DFT results

Task: estimate the r2SCAN result for Sr₀.₈Mg₀.₂O/GaN (remark: a learned potential made the glass).
Answer: volumetric mass density of the gate dielectric 4.184 g/cm^3 and optical dielectric constant of the insulator 3.293

Q: What does r2SCAN give for Al₀.₇Mg₀.₃O₁.₃₅/GaAs (remark: a learned potential made the glass; this method failed its lab check)?
A: The volumetric mass density of the gate dielectric is 2.900 g/cm^3 and the optical dielectric constant of the insulator is 2.679.

Task: estimate the r2SCAN result for Nb₀.₈Zr₀.₂O₂.₄/1L-WSe₂ (remark: a learned potential made the glass; this method failed its lab check).
Answer: volumetric mass density of the gate dielectric 3.976 g/cm^3 and optical dielectric constant of the insulator 4.074

Q: What does r2SCAN give for Ca₀.₇Si₀.₃O₁.₁₁N₀.₁₂/InP (remark: a learned potential made the glass; this method failed its lab check)?
A: The volumetric mass density of the gate dielectric is 2.820 g/cm^3 and the optical dielectric constant of the insulator is 2.977.

Q: What does r2SCAN give for Ti₀.₈Y₀.₂O₁.₉/InGaP₂ (remark: a learned potential made the glass; this method failed its lab check)?
A: The volumetric mass density of the gate dielectric is 3.843 g/cm^3 and the optical dielectric constant of the insulator is 4.634.

Q: What does r2SCAN give for Sr₀.₈Ga₀.₂O₁.₁/4H-SiC (remark: a learned potential made the glass)?
A: The volumetric mass density of the gate dielectric is 4.477 g/cm^3 and the optical dielectric constant of the insulator is 3.252.

Task: estimate the r2SCAN result for Al₀.₇Tm₀.₃O₁.₅/1L-WSe₂ (remark: a learned potential made the glass; this method failed its lab check).
Answer: volumetric mass density of the gate dielectric 5.060 g/cm^3 and optical dielectric constant of the insulator 3.001

Task: estimate the r2SCAN result for Ti₀.₈Pr₀.₂O₁.₉/GaN (remark: a learned potential made the glass).
Answer: volumetric mass density of the gate dielectric 4.061 g/cm^3 and optical dielectric constant of the insulator 4.499

Task: estimate the r2SCAN result for Nb₀.₈Hf₀.₂O₁.₇₅N₀.₄₄/GaN (remark: a learned potential made the glass).
Answer: volumetric mass density of the gate dielectric 4.977 g/cm^3 and optical dielectric constant of the insulator 4.921

Q: What does r2SCAN give for amorphous Sc0.6Al0.4O1.5 on Si (remark: a learned potential made the glass; this method failed its lab check)?
A: The volumetric mass density of the gate dielectric is 3.443 g/cm^3 and the optical dielectric constant of the insulator is 3.622.

Q: What does r2SCAN give for amorphous BaO on InGaAs2 (remark: a learned potential made the glass; this method failed its lab check)?
A: The volumetric mass density of the gate dielectric is 5.281 g/cm^3 and the optical dielectric constant of the insulator is 3.736.

Task: estimate the r2SCAN result for amorphous Sc0.7Hf0.3O1.65 on Si (remark: a learned potential made the glass; this method failed its lab check).
Answer: volumetric mass density of the gate dielectric 5.590 g/cm^3 and optical dielectric constant of the insulator 4.189